Zr3Ti3Sn2Ge (space group P-62m) | DFT (PBEsol) (remark: without LO-TO splitting) | highest Γ-point phonon frequency: 302 cm-1
AgZn₅ (space group P4/mmm) | PET-OMAD-S (machine-learned potential) (remark: without LO-TO splitting) | highest Γ-point phonon frequency: 197 cm-1
HfPdCuIn (space group F4̄3m) | SevenNet-0 (machine-learned potential) (remark: without LO-TO splitting) | highest Γ-point phonon frequency: 150 cm-1
TiFe₂Si₃ (space group Cmmm) | PET-OMat-S (machine-learned potential) (remark: without LO-TO splitting) | highest Γ-point phonon frequency: 446 cm-1
Zn₂MoO₄ (space group C2/c) | MACE-MPA-0 (machine-learned potential) (remark: without LO-TO splitting) | highest Γ-point phonon frequency: 814 cm-1
Ti₅ZnGa₂ (space group I4/mmm) | SevenNet-0 (machine-learned potential) (remark: without LO-TO splitting) | highest Γ-point phonon frequency: 219 cm-1
Fe₆CoSi (space group P4/mmm) | SevenNet-0 (machine-learned potential) (remark: without LO-TO splitting) | highest Γ-point phonon frequency: 343 cm-1
CaAuZn2Ga (space group I4mm) | PET-OMat-S (machine-learned potential) (remark: without LO-TO splitting) | highest Γ-point phonon frequency: 194 cm-1
C7H8N4Se (space group P21) | MACE-MPA-0+D3(BJ) (machine-learned potential) (remark: without LO-TO splitting) | highest Γ-point phonon frequency: 3145 cm-1
Zn₂HgP₆F₆ (space group C2/m) | vdW-DF-C09 (remark: without LO-TO splitting) | highest Γ-point phonon frequency: 533 cm-1
AgCu₇ (space group Fm3̄m) | EAM (force field) (remark: without LO-TO splitting) | highest Γ-point phonon frequency: 263 cm-1
half-Heusler MgPtSn | DFT (PBEsol) (remark: without LO-TO splitting) | highest Γ-point phonon frequency: 241 cm-1